DFT results

crystal	system	method	remark	result
am-Al2O3 with a surface F concentration of 7.2 at./nm²	Cl atom (bonded to B, and to Al of the surface; Cl-B 2.08 Å, Cl-surface Al 2.25 Å) of intact adsorbed BCl3, adsorption density 0.90 nm⁻²	r²SCAN ΔSCF on r²SCAN+rVV10 geometries	its lab check passed, but had no case like this; one small patch, and a learned potential made the glass; the surface is metastable, as it has a lower form; partly dissociated, with a bond stretched by over 18%; at best metastable, as a reacted form is lower; a bond of the surface opens	Cl 2p3/2 core-level binding energy (CLBE, from the surface's pre-adsorption vacuum level, aligned to one measured peak) 206.18 eV
bare RuAl(110)	O atom (bonded to C) of intact adsorbed Co(CO)3(NO), coverage 1.00 per nm²	PBEsol ΔSCF on r²SCAN+rVV10 geometries	not checked against measurements; at best metastable, as a reacted form is lower; a charge-transfer final state, so the main line may lie higher	O 1s core-electron binding energy shift (ΔCEBE) relative to O bound to C in an isolated Co(CO)3(NO) molecule once the adsorbate-free substrate's work function is added -2.79 eV
gas-phase reaction AlH2(SiH3) → AlH2 + SiH3	-	PBE0-D3(BJ)	-	d(Al-Si) to the leaving ligand in the reactant 2.456 angstrom; total Wiberg-Mayer bond index to the leaving ligand 0.97; relaxed bond force constant k_relaxed for the bond that dissociates 131 N/m; Bader fragment charge of the leaving ligand before dissociation -0.65 e; electronic dissociation energy to unrelaxed fragments 294 kJ mol⁻¹
parallel bilayer of MoS2 with its upper layer shifted 1/6 of the cell's long diagonal from AbA AbA stacking	at -4% biaxial strain, sites lettered from the bottom, anions in capitals, AbA BcB is at 1/3	r²SCAN+rVV10	not checked against measurements	ΔE relative to AbA BcB stacking 36.53 meV per unit cell; vertical distance between the nearest atomic planes of adjacent layers 3.478 angstrom; change in electrostatic potential from the bottom vacuum to the top vacuum -6.9 mV
gas-phase ion-pair formation e⁻ + Ru(CO)3(CNMe) → Ru(CO)3⁺ + CNMe⁻ (as loosely held pieces) + e⁻	CNMe: methyl isocyanide	r²SCAN-D4//ωB97X-D3(BJ)	not checked against measurements	minimum energy thermochemically required for the reaction at 0 K 9.92 eV
product complex of the gas-phase ligand exchange Ir(acac)(CO)2 + Zn(C2H5)2 → Ir(C2H5)(CO)2 + Zn(C2H5)(acac)	singlet; acac: acetylacetonate	ωB97X-D3(BJ)	-	separation of the zinc and oxygen atoms between which the reaction forms a bond 2.00 angstrom; MBO of the Zn–O bond that forms in the reaction 0.80
the reaction CH2CHCCH* → CH2CHCC* + H* on Al/Ir-terminated IrAl(110)	-	harmonic transition-state theory on optB88-vdW//rev-vdW-DF2	the same calculation in rev-vdW-DF2 missed its lab check on barriers	log10 kf(200 °C) in s⁻¹ 0.1; log10 kf(300 °C) in s⁻¹ 2.6; log10 kf(400 °C) in s⁻¹ 4.5; log10(k_rev/s⁻¹) at 300 °C, per site at unit coverages 6.0; log10 of the fraction of gas-phase collisions with the surface that lead to reaction at 300 °C 0.0
RuOF(ads) on I-precovered Ru(0001) with an I areal density of 5.9 × 10^14 cm⁻²	surface cell area 1.02 nm²	optB88-vdW//rev-vdW-DF2	the same calculation in rev-vdW-DF2 missed its lab check on clean surfaces	adsorption energy, with more negative values meaning stronger binding -3.97 eV; weakening of adsorption relative to the clean surface (positive if weaker) 0.93 eV
clean (110) face of GaAs	neutral P atom on As's site, 1.35 nm² surface cell	RPBE//r²SCAN+rVV10	r2SCAN+rVV10 missed its lab check	ΔE_seg(L6→L1, the top layer), negative for favourable segregation 0.23 eV; E_seg (layer 6 → layer 2), negative if favorable 0.01 eV; segregation energy, 6th atomic layer → 3rd atomic layer (negative = favourable) 0.04 eV; E(layer 4) − E(layer 6) 0.00 eV
F on O's site in amorphous InGaZnO4 (cooled at 3 K/ps)	at an O site originally bonded to Ga at 1.82 Å, Zn at 1.91 Å, In at 2.07 Å	HSE06	a learned potential made the glass; not checked against measurements; one site in one model	reaction energy for filling the oxygen vacancy with ½F2 (charge state 0 → +1, Fermi level at the CBM, negative if favorable) -3.90 eV; reaction energy for filling the oxygen vacancy with ½F2 (charge state +2 → +1, Fermi level at the CBM, negative if favorable) -5.55 eV
amorphous In-Ga-Zn oxide (In:Ga:Zn = 2:1:2)	Ga atom (bonded to 5 O; 3.26 Å from the defect) at interstitial H (charge +1; as a hydroxyl; nearest metals Ga at 2.3 Å, Ga at 2.5 Å, Zn at 2.7 Å, Ga at 3.3 Å and In at 3.3 Å)	HSE06 on r²SCAN geometries	such values missed their lab check; a learned potential made the glass; includes a lasting rearrangement of the glass	⁷¹Ga quadrupole coupling constant (C_Q) 26.0 MHz
the reaction SiHF2* → SiHF* + F* on Si-terminated MnP-type RhSi(011) (axes b < a < c)	-	r²SCAN+rVV10//rev-vdW-DF2	not checked against measurements	reaction energy for separately adsorbed reactants and products -0.13 eV